formula, symmetry, case, method, remark, result
chalcopyrite magnesium silicon phosphide, -, "Sb replacing Mg, 1 in 16", r²SCAN, "doubtful: the moment doesn't fit the electron count, so bands are partly filled on this k-mesh", total magnetic moment per cell 0.750 μB; largest local spin magnetic moment μ_spin 0.176 μB
OsCs2Cl5Br, "I4mm, No. 107", "S replacing Br, 1 in 4", r²SCAN+D3(BJ)-ATM, -, total magnetic moment per cell 9 μB; largest local spin magnetic moment μ_spin 1.441 μB
CuAsO4, "I-4, No. 82", "Zn replacing Cu, 1 in 4", vdW-DF-cx, "doubtful: a missing or small moment may come from starting with too little spin, or none", total magnetic moment per cell 0.000 μB; largest local spin magnetic moment μ_spin 0.000 μB
SrMnF6 (strontium manganese fluoride), "R-3m, No. 166", "S replacing F, 1 in 24", r²SCAN+rVV10, "doubtful: the run may have ended in a false, metastable or unconverged electronic or spin state", total magnetic moment per cell 13 μB
Ba2LaTaO6 (barium lanthanum tantalum oxide), "C2/m, No. 12", "P replacing O (4-fold site), 1 in 24", r²SCAN, -, total magnetic moment per cell 1 μB; largest local spin magnetic moment μ_spin 0.456 μB
Bi2CN17, P1, far pair, rVV10, -, total magnetic moment per cell 2 μB; largest local spin magnetic moment μ_spin 0.219 μB; defect–defect interaction energy (negative if attractive) -0.017 eV
orthorhombic CaZrO3, Pnma, "Rh substituting for Ca, 1 in 8", r²SCAN, -, total magnetic moment per cell 3 μB; largest local spin magnetic moment μ_spin 2.124 μB
K3TaSe2Po2, Fmm2, "W substituting for Ta, 1 in 4", GGA-PBEsol, doubtful: the cell isn't fully relaxed, total magnetic moment per cell 1 μB; largest local spin magnetic moment μ_spin 0.506 μB
CoPt3, Pm-3m, "Be substituting for Co, 1 in 8", HSE, doubtful, total magnetic moment per cell 22.52 μB
Zn2RbBO3Br2, "R32, No. 155", "neutral vacancy on the Br sublattice, 36-atom cell", r²SCAN, -, total magnetic moment per cell 1 μB; largest local spin magnetic moment μ_spin 0.113 μB
tetradymite-type Bi2Se2Te, -, "P replacing Se, 1 in 14", LDA, doubtful, total magnetic moment per cell 0.000 μB; largest local spin magnetic moment μ_spin 0.000 μB
SrV3O7 (strontium vanadium oxide), "Pmmn, No. 59", "Nb replacing vanadium (9-fold site), 1 in 12", r²SCAN, -, total magnetic moment per cell 12 μB; largest local spin magnetic moment μ_spin 0.803 μB
fergusonite LaNbO4, C2/c, "Ni substituting for Nb, 1 in 4", BEEF-vdW, -, total magnetic moment per cell 5 μB; largest local spin magnetic moment μ_spin 2.048 μB
ZnV2O4, I41/amd, "K substituting for V, 1 in 8", HSE, not the ground state, total magnetic moment per cell 12 μB; largest local spin magnetic moment μ_spin 1.608 μB
W5CrN6 (tungsten chromium nitride), "P3m1, No. 156", "neutral W antisite on the Cr site, 48-atom cell", HSE, -, total magnetic moment per cell 8.866 μB; largest local spin magnetic moment μ_spin 1.973 μB
Cs4AuBr3, Cmmm, "neutral Cs interstitial, 32-atom cell", r²SCAN, -, total magnetic moment per cell 1 μB; largest local spin magnetic moment μ_spin 0.048 μB
Pb2CoWO6 (lead cobalt tungstate), "C2/m, No. 12", "Fe replacing Co, 1 in 4", r²SCAN, not the ground state, total magnetic moment per cell 13 μB; largest local spin magnetic moment μ_spin 3.707 μB
monoclinic Y2O3, C2/m, "Ba substituting for Y (site 2 of 3), 1 in 12", r²SCAN, -, total magnetic moment per cell 1 μB; largest local spin magnetic moment μ_spin 0.468 μB
Cd6ZnS4Se3, R3m, "neutral Cd vacancy (site 4 of 6), 42-atom cell", rVV10, "doubtful: the moment doesn't fit the electron count, so bands are partly filled on this k-mesh", total magnetic moment per cell 0.665 μB; largest local spin magnetic moment μ_spin 0.079 μB
MgZn2O3, P-3m1, "Mn substituting for Zn (site 2 of 2), 1 in 16", GGA-PBEsol, -, total magnetic moment per cell 4.938 μB; largest local spin magnetic moment μ_spin 4.184 μB
InNbO4 (indium niobate), "Pnc2, No. 30", "Si replacing In, 1 in 4", TM, -, total magnetic moment per cell 1 μB; largest local spin magnetic moment μ_spin 0.538 μB
beta-B3Si, -, "Tl replacing Si (site 1 of 2), 1 in 16", r²SCAN, -, total magnetic moment per cell 1 μB; largest local spin magnetic moment μ_spin 0.130 μB
ilmenite nickel titanium oxide, "R-3, No. 148", "Pt replacing Ni, 1 in 8", optPBE-vdW, not the ground state, total magnetic moment per cell 14 μB; largest local spin magnetic moment μ_spin 1.521 μB
Sn3Ge12Si, P3m1, "Al substituting for Sn (site 2 of 3), 1 in 9", GGA-PBEsol, doubtful, total magnetic moment per cell 0.218 μB; largest local spin magnetic moment μ_spin 0.017 μB